Calculated properties

bare Mo(110), C atom (bonded to 2 O and C, and to Mo of the surface) of intact adsorbed EtCOOH, coverage 0.89 per nm² by r2SCAN on r2SCAN+rVV10 geometries -> Bader charge of C (ground state) 0.63 e, Bader charge of C (with the core hole, counting its charge) -0.12 e, adsorbate's gain of Bader electrons with the core hole (which overstates the charge transfer) 0.69
amorphous WO₃ with 4.1 × 10¹⁴ OH/cm² (model of W native oxide), reaction MoCl5 → MoCl4* + Cl* at a full inhibitor layer of (dimethylamino)trimethylsilane (bound by SiMe3(NMe2) + H* → SiC3H9* + C2H7N; 2.7 per nm²), less one molecule per cell,, 1.46 nm² cell, gas at 10 Pa by transition-state theory on r2SCAN+rVV10 (remark: not checked against measurements; from a constrained structure, not a true saddle; one patch of a glass that a learned potential made; the product can fall back, so it assumes a further step that takes 1 s; with estimated vibrations) -> log10 of the net rate per site in s⁻¹, ignoring competing reactions (250 °C) -4.3, log10 of the net rate per site in s⁻¹, ignoring competing reactions (400 °C) -6.4, log10 of the net rate per site in s⁻¹, ignoring competing reactions (550 °C) -7.6